{"compound": "a-InGaZnO (In:Ga:Zn = 2:1:3)", "system": "Zn atom (bonded to 4 O; 2.63 Å from the defect) at an O vacancy (charge 0; the missing O was bonded to 2 In and 1 Zn; nearest metals In at 2.0 Å, Zn at 2.3 Å, In at 2.6 Å, Zn at 2.6 Å and In at 3.0 Å)", "method": "r2SCAN meta-GGA", "remark": "such values missed their lab check; a learned potential made the glass; it may ionize in a larger cell", "C_Q(⁶⁷Zn) [MHz]": 16.9, "asymmetry parameter of the nuclear quadrupole interaction": 0.08}
{"compound": "a-InZnO (In:Zn = 1:2)", "system": "Zn atom (bonded to 5 O; 3.03 Å from the defect) at an O vacancy holding two H (charge +2; as one H on metal and a hydroxyl; the missing O was bonded to 1 In and 3 Zn; nearest metals Zn at 1.9 Å, Zn at 2.0 Å, In at 2.2 Å, Zn at 2.2 Å and Zn at 2.8 Å)", "method": "r2SCAN meta-GGA", "remark": "such values missed their lab check; a learned potential made the glass", "C_Q(⁶⁷Zn) [MHz]": -9.6, "asymmetry parameter of the nuclear quadrupole interaction": 0.33}
{"compound": "a-InZnO (In:Zn = 1:3)", "system": "Zn atom (bonded to 5 O; 3.64 Å from the defect) at interstitial H (charge -1; as H on metal; nearest metals Zn at 1.6 Å, Zn at 1.7 Å, Zn at 2.7 Å, In at 2.9 Å and Zn at 3.2 Å)", "method": "r2SCAN meta-GGA", "remark": "such values missed their lab check; a learned potential made the glass; usually not the lowest form at this charge; includes a lasting rearrangement of the glass", "C_Q(⁶⁷Zn) [MHz]": 28.7, "asymmetry parameter of the nuclear quadrupole interaction": 0.54}
{"compound": "a-GaZnO (Ga:Zn = 1:5)", "system": "Zn atom (bonded to 3 O; to 4 O without the defect; 3.59 Å from the defect) at interstitial H (charge -1; as H on metal; nearest metals Zn at 1.6 Å, Zn at 1.7 Å, Zn at 3.1 Å, Zn at 3.5 Å and Ga at 3.5 Å)", "method": "r2SCAN meta-GGA", "remark": "such values missed their lab check; a learned potential made the glass; usually not the lowest form at this charge; includes a lasting rearrangement of the glass", "C_Q(⁶⁷Zn) [MHz]": 52.8, "asymmetry parameter of the nuclear quadrupole interaction": 0.36}
{"compound": "a-InGaZnO (In:Ga:Zn = 1:1:4)", "system": "Zn atom (bonded to 4 O; 3.94 Å from the defect) at an O vacancy holding one H (charge -1; as H on metal; the missing O was bonded to 1 In and 2 Zn; nearest metals Zn at 1.6 Å, Zn at 1.8 Å, In at 1.8 Å, In at 2.8 Å and Zn at 2.8 Å)", "method": "r2SCAN meta-GGA", "remark": "such values missed their lab check; a learned potential made the glass; metals trap two of the electrons, and in HSE06 such forms are almost never as stable as charge +1; the sign means little, as η is near 1", "C_Q(⁶⁷Zn) [MHz]": -12.0, "asymmetry parameter of the nuclear quadrupole interaction": 0.93}
{"compound": "InGaZnO4 in the amorphous phase", "system": "Zn atom (bonded to 4 O; 3.24 Å from the defect) at an O vacancy with one H 3.4 Å away (charge -1; as H on metal; the missing O was bonded to 3 In and 1 Ga; the metals nearest to the vacant site are Ga at 1.5 Å, Zn at 1.9 Å, Ga at 2.2 Å, Zn at 3.2 Å and Ga at 3.3 Å)", "method": "r2SCAN meta-GGA", "remark": "such values missed their lab check; a learned potential made the glass; metals trap two of the electrons, and in HSE06 such forms are almost never as stable as charge +1", "C_Q(⁶⁷Zn) [MHz]": 30.6, "asymmetry parameter of the nuclear quadrupole interaction": 0.29}
{"compound": "a-InGaZnO (In:Ga:Zn = 5:1:3)", "system": "Zn atom (bonded to 4 O; 2.48 Å from the defect) at interstitial H (charge -1; as H on metal; nearest metals Zn at 1.7 Å, In at 1.9 Å, Zn at 2.5 Å, Ga at 2.9 Å and In at 3.2 Å)", "method": "r2SCAN meta-GGA", "remark": "such values missed their lab check; a learned potential made the glass; usually not the lowest form at this charge", "C_Q(⁶⁷Zn) [MHz]": -23.8, "asymmetry parameter of the nuclear quadrupole interaction": 0.72}
{"compound": "a-GaZnO (Ga:Zn = 1:2)", "system": "Zn atom (bonded to 4 O; 3.26 Å from the defect) at interstitial H (charge -1; as H on metal; nearest metals Zn at 1.6 Å, Zn at 1.7 Å, Zn at 2.3 Å, Zn at 2.5 Å and Ga at 2.9 Å)", "method": "r2SCAN meta-GGA", "remark": "such values missed their lab check; a learned potential made the glass; usually not the lowest form at this charge", "C_Q(⁶⁷Zn) [MHz]": 19.4, "asymmetry parameter of the nuclear quadrupole interaction": 0.68}